Computed values

Task: estimate the rev-vdW-DF2 result for Ir(PF3)2 on the (111) surface of iridium (remark: this method missed its lab check).
Answer: formation energy (against Ir(s), HF(g), PH3(g) and H2(g)) -4.89 eV

Task: estimate the PBEsol + Landauer transport result for the B-doped (11-23)[1-100] symmetric tilt grain boundary in hcp Ru (interstitial, 1.21 solute atoms/nm²) (remark: the same calculation in r2SCAN missed its lab check on pure metals' clean boundaries; may not be converged).
Answer: specific resistance added to the clean boundary's 0.010 fΩ m², specific resistance 0.658 fΩ m², mean electron reflection probability 53.2 % and Landauer conductance per area 0.8094 ×10¹⁵ S/m²

Q: What does r2SCAN on r2SCAN+rVV10 geometries give for one HCl molecule in amorphous SiCN:H with a hydrogen content of 21 at.% (simulation cell Si46N32C26H28) (deepest energy well in a single cell, centered 2.26 Å from the closest atom of the undisturbed matrix, with a closest contact of 1.90 Å between H and C) (remark: not checked against measurements; the glass is a bond-switching model; for the intact gas, which may also react with the glass)?
A: The solution energy (from the free gas, negative if bound) is 0.35 eV.

Task: estimate the r2SCAN ΔSCF result for the (C_N + H_i) complex in BN (No. 216) (charge 0, atom: N with 4 B at 1.55 to 1.58 Å, 1.9 Å from the defect) (remark: such values missed their lab check).
Answer: core-level N 1s binding-energy shift (relative to the perfect crystal) 0.07 eV, initial-state part of the N 1s shift (relative to the perfect crystal) 0.15 eV and final-state (screening) part of the N 1s shift (relative to the perfect crystal) -0.08 eV

Task: estimate the HSE06 ΔSCF on r2SCAN+rVV10 geometries result for a surface Hf atom (bonded to 6 O, and to O of the adsorbate; 1.6 Å below the adsorbate-free surface's top heavy atom; one of 2 alike) beside the adsorbed product of the step O-H* + MoO2Cl2 → O-MoO2Cl* + HCl on OH-terminated m-HfO2(-111) (terminal OH: 2.3 nm⁻², bridging OH: 2.3 nm⁻²) (adsorbed at an areal density of 0.76/nm²) (remark: its lab check passed, but had no case like this; the product may have lower forms; less sure for a transition metal in a compound).
Answer: core-level Hf 4f7/2 binding-energy shift (relative to the substrate's own line) 0.17 eV

Task: estimate the ωB97M-V//r2SCAN+rVV10 result for ZrCp(NMe2)3 adsorbed on bare amorphous InGaZnO4 (molecular adsorption, coverage 0.86 nm⁻²) (remark: not checked against measurements; one small patch, and a learned potential made the glass; at best metastable, as a reacted form is lower in r2SCAN+rVV10).
Answer: adsorption energy (negative if bound) -3.81 eV

Q: What does DFT-r2SCAN give for a Ga atom (bonded to 4 O; 2.73 Å from the defect) at an O vacancy holding one H (charge +1; as H on metal; the missing O was bonded to 1 In and 2 Ga; nearest metals Ga at 1.8 Å, In at 2.0 Å, Ga at 2.7 Å, Zn at 3.2 Å and In at 3.3 Å) in amorphous In-Ga-Zn-O (In:Ga:Zn = 2:1:1) (remark: such values missed their lab check; a learned potential made the glass)?
A: The quadrupole coupling C_Q of ⁷¹Ga is -21.7 MHz and the field-gradient asymmetry η is 0.33.

Task: estimate the rev-vdW-DF2//r2SCAN+rVV10 result for EtSH adsorbed on bare bixbyite In2O3(111) (coverage 0.56 per nm², reacted: split into C2H5S (on In) and H (on O), 1 S-H bond opened) (remark: not checked against measurements; other products may be lower).
Answer: reactive adsorption energy from the gas (negative if exothermic) -2.16 eV

Q: What does r2SCAN with half a core hole give for an O atom (neighbours Zn at 1.92 Å (which has 4 O), In at 2.04 Å (6 O), In at 2.06 Å (6 O)) in amorphous In-Ga-Zn-O (In:Ga:Zn = 5:1:3) (non-defective cell, melt-quench realization 4, spectrum broadened by 1 eV, photon energies calibrated using the experimental ZnO peak) (remark: not checked against measurements; a learned potential made the glass)?
A: The peak cross-section of the O K-edge absorption (1st of 4 peaks) is 0.88 Mb, the peak cross-section of the O K-edge absorption (2nd of 4 peaks) is 0.88 Mb, the peak cross-section of the O K-edge absorption (3rd of 4 peaks) is 0.77 Mb and the peak cross-section of the O K-edge absorption (4th of 4 peaks) is 0.42 Mb.

Task: estimate the PBE0-D3(BJ)/SMD//B3LYP-D4 with no outer waters result for the aqueous conversion of [TeCl(OH)3(H2O)2] (distorted octahedral, singlet) to [TeCl(OH)3(H2O)] (square pyramidal, singlet) (balanced by liquid water) (remark: not checked against measurements).
Answer: standard Gibbs energy change at 25 °C -10.3 kJ/mol

Task: estimate the optB86b-vdW on r2SCAN geometries result for vacancy-mediated cobalt diffusion in NiAl (No. 221) (substitutional on the Al site, paired with V_Al) (remark: the same calculation in r2SCAN missed its lab check; an upper bound).
Answer: activation energy of diffusion at a fixed vacancy concentration 1.71 eV

Q: What does ωB97M-V/SMD//B3LYP-D4 with no outer waters give for the aqueous equilibrium [WO3(OH)]⁻ + C3H4O4 ⇌ [WO2(C3H2O4)(OH)(H2O)]⁻ (ligand, in any protonation state: malonate) (remark: not checked against measurements, and ωB97M-V/SMD's mean absolute error on binding constants is 8.1 log units)?
A: The log10 of the equilibrium constant at 25 °C is 4.5 and the standard Gibbs energy of reaction at 25 °C is -25.6 kJ/mol.

Q: What does PBE0-D3(BJ) give for gaseous HfPhCl3?
A: The Hf-C distance (centre to ligand) is 2.160 Å, the Hf-Cl distance (centre to ligand) is 2.315 Å, the intrinsic atomic orbital charge on the central Hf is 1.28 e and the Bader charge on the central Hf is 2.38 e.

Q: What does DFT (LDA) give for wurtzite AlN alloyed with Mg and Ta at 25% and 12.5% of the cation sites, respectively (zero stress, single Al30Mg12Ta6N48 SQS, monodomain state) (remark: not checked against measurements)?
A: The piezoelectric constant e33 is 2.31 C/m², the piezoelectric constant e31 is -0.62 C/m², the piezoelectric constant e15 is -0.31 C/m² and the piezoelectric constant e31,f of a clamped film is -1.88 C/m².

Q: What does LAK on r2SCAN geometries give for an O atom (bonded to 2 In, 1 Ga and 1 Zn at 2.00 to 2.12 Å) in amorphous In-Ga-Zn-O (In:Ga:Zn = 1:2:1) (undefected host, quenched structure no. 2) (remark: such values missed their lab check; a learned potential made the glass)?
A: The quadrupole coupling C_Q of ¹⁷O is -2.48 MHz.

Q: What does DFT-PBEsol give for polar Pca2₁ Hf0.5Zr0.5O2 containing Al on 6.25% of cation sites together with compensating O-site vacancies on 1.56% of O sites ((111) thin film, in-plane biaxial strain -1%, one Hf15Zr15Al2O63 quasirandom supercell, homogeneous ferroelectric switching with the path passing through the tetragonal polymorph) (remark: the same calculation in r2SCAN+rVV10 missed its lab check; the tetragonal structure is distorted; real films switch at far lower fields)?
A: The intrinsic coercive field from the path's steepest slope (forward) is 11.8 MV/cm and the intrinsic coercive field from the path's steepest slope (backward) is 4.6 MV/cm.

Task: estimate the DFT (LDA) result for polar orthorhombic (Pca21) HfO2 with Mg on 3.12% of the cation sites and compensating vacancies on 1.56% of the O sites ((111) film at +3% biaxial strain, one quasi-random Hf31MgO63 cell, uniform polarization reversal through the tetragonal structure) (remark: not checked against measurements; the tetragonal structure is no minimum here, so the path may pass by others).
Answer: switching barrier 31.8 meV per formula unit, energy of the reversed state relative to the start, with the dopants left in place 4.1 meV per formula unit and spontaneous polarization (half the charge switched along c) 44.1 μC/cm²

Task: estimate the PBE0-D3(BJ)//ωB97X-D3(BJ) result for the gas-phase dissociative ionization e⁻ + Rh(NH2)(OAc)2 → Rh(OAc)2 + NH2⁺ + 2 e⁻ (remark: not checked against measurements).
Answer: thermochemical threshold energy at 0 K 12.91 eV

Task: estimate the r2SCAN ΔSCF on r2SCAN+rVV10 geometries result for a surface Co atom (bonded to 9 Co, and to C and Mo of the adsorbate; level with the adsorbate-free surface's top heavy atom) beside intact adsorbed Mo(CO)6 on clean (0001) surface of cobalt (adsorbed at an areal density of 1.19/nm²) (remark: its lab check passed, but had no case like this; its calibration, in a metal, may not carry over; at best metastable, as a reacted form is lower; about the mean of a spin-split line).
Answer: core-level Co 2p3/2 binding energy (from the Fermi level, calibrated to one measured line) 778.41 eV

Q: What does harmonic transition-state theory on optB88-vdW//rev-vdW-DF2 give for Mo(NH3)F5(ad) → Mo(NH2)F5(ad) + H(ad) on β-Mo2N(001) (Mo/N-terminated) (remark: the same calculation in rev-vdW-DF2 missed its lab check on barriers)?
A: The log10 of the forward rate constant in s⁻¹ (200 °C) is 1.4, the log10 of the forward rate constant in s⁻¹ (300 °C) is 3.5, the log10 of the forward rate constant in s⁻¹ (400 °C) is 5.0 and the log10 of the backward rate constant in s⁻¹ (300 °C, per site at unit coverages) is 0.8.

Q: What does r2SCAN+SOC give for Li2AuSb (F-43m) (r2SCAN structure) (remark: the lattice has imaginary phonons at 295 K in one or more functionals)?
A: The mean Fermi velocity is 5.78 ×10⁵ m/s.

Q: What does PBEsol ΔSCF on r2SCAN geometries give for the (Si_Ge + O_i) complex in diamond-cubic Ge (No. 227) (at the measured lattice, charge 0, atom: O with 1 Si at 1.61 Å and 1 Ge at 1.79 Å, part of the defect) (remark: such values missed their lab check; one k-point can split like atoms by about 0.3 eV)?
A: The core-level O 1s binding-energy shift (relative to interstitial O at charge 0) is 0.57 eV.

Q: What does RPBE give for the Σ5 (310)[001] symmetric tilt grain boundary in CsCl-type RuAl (remark: not checked against measurements)?
A: The grain boundary energy is 1.311 J/m².

Task: estimate the DFT-r2SCAN result for the point defect B_Al in alpha-Al2O3.
Answer: Bader charge of the B atom (defect charge 0) 2.43 e, Bader charge of the B atom (defect charge -1) 1.68 e and Bader charge of the B atom (defect charge -2) 0.89 e

Q: What does RPBE//rev-vdW-DF2 give for the reaction Rh(hfac)(CO)2(g) + 9/2 HCHO(g) → Rh(s) + 3/2 C2H2(g) + 17/2 CO(g) + 1/2 H2(g) + 6 HF(g) (hfac: hexafluoroacetylacetonate) (remark: this method missed its lab check, putting depositions too far uphill)?
A: The electronic reaction energy is 3.71 eV, the reaction free energy with each gas at 1 bar (200 °C) is -4.88 eV, the reaction free energy with each gas at 1 bar (300 °C) is -6.52 eV and the reaction free energy with each gas at 1 bar (400 °C) is -8.16 eV.

Task: estimate the RPBE//rev-vdW-DF2 result for the surface reaction Al(CH3)2(ads) + RhF6(ads) → Al(CH3)2F(ads) + RhF5(ads) on Al/Rh-terminated RhAl(110) (remark: this method puts whole depositions too far uphill).
Answer: reaction energy (each species adsorbed separately) -3.98 eV

Task: estimate the rev-vdW-DF2 result for MoOI3* → MoOI2* + I* on Mo(110) already carrying 14.3 × 10¹⁴ Si adatoms/cm² (periodic surface cell of 1.12 square nanometres) (remark: this method missed its lab check on clean surfaces' barriers; the surface itself rearranges).
Answer: reverse activation barrier from the separately adsorbed products 0.54 eV

Q: What does r2SCAN + Boltzmann transport with electron-phonon scattering give for Zr4Al3 (P6/mmm) (remark: this method missed its lab check on Hall coefficients for a constant mean free path)?
A: The ordinary weak-field Hall coefficient at 295 K (negative if electron-like) (field along a) is 0.542 ×10⁻¹⁰ m³/C, the ordinary weak-field Hall coefficient at 295 K (negative if electron-like) (field along c) is 7.05 ×10⁻¹⁰ m³/C, the ordinary weak-field Hall coefficient at 295 K (negative if electron-like) (averaged over directions) is 2.71 ×10⁻¹⁰ m³/C and the phonon-limited Hall mobility at 295 K (from the means over directions) is 12 cm²/(V s).

Task: estimate the rev-vdW-DF2 result for the reaction Ti(CH3C(CH2)CH3)CpCl2* → TiCpCl2* + CH3C(CH2)CH3* on Al-terminated γ-TiAl(110) (remark: this method puts whole depositions too far uphill).
Answer: reaction energy (each species adsorbed separately) -1.04 eV

Task: estimate the DFT-r2SCAN result for a Ga atom (neighbours O at 1.81, 1.84, 1.86 and 1.88 Å; nearest metal Zn at 2.79 Å; 2.88 Å from the defect) at an O vacancy (charge +2; the missing O was bonded to 2 Ga and 2 Zn; nearest metals Zn at 1.6 Å, Zn at 2.1 Å, Ga at 2.4 Å, Ga at 2.9 Å and Zn at 3.1 Å) in gallium zinc oxide (amorphous, 1 Ga per 2 Zn) (remark: not checked against measurements; a learned potential made the glass; includes a lasting rearrangement of the glass; without the cell's charged background, about 0.2 eV higher per unit of positive charge; with the core hole its sign may differ).
Answer: initial-state Ga 1s binding-energy shift (relative to its element's mean in the defect-free film) 0.13 eV and initial-state Ga 1s binding-energy shift (relative to the same atom without the defect) 0.36 eV

Q: What does HSE06 on r2SCAN geometries give for a hydroxyl's H at interstitial H (charge -1; with two electrons trapped on metals) in amorphous In-Ga-Zn-O (In:Ga:Zn = 5:1:6) (remark: such values missed their lab check, which had only other elements; a learned potential made the glass; most sites may ionize in a larger cell; some sites aren't minima in HSE06; most sites include a lasting rearrangement of the glass; most sites are probably less stable than at charge +1)?
A: The size of the quadrupole coupling C_Q of ²H (mean over the 4 sites where its O is bonded to 1 In and 2 Zn) is 0.241 MHz.

Task: estimate the PBEsol ΔSCF on r2SCAN+rVV10 geometries result for a surface O atom (bonded to Si, and to Mo of the adsorbate; 0.1 Å above the adsorbate-free surface's top heavy atom) beside the adsorbed product of the step O-MoOCl3* + NH3 → O-MoOCl2(NH2)* + HCl (earlier: MoOCl4 binds at O-H and loses Cl as HCl) on α-cristobalite SiO2(101) surface with 4.9 single silanol groups per nm² (adsorbed at an areal density of 0.61/nm²) (remark: its lab check passed, but had no case like this; the product may have lower forms).
Answer: core-level O 1s binding energy (from the vacuum level of the adsorbate-free surface, calibrated to one measured line) 537.35 eV and core-level O 1s binding-energy shift (relative to the substrate's own line) -0.59 eV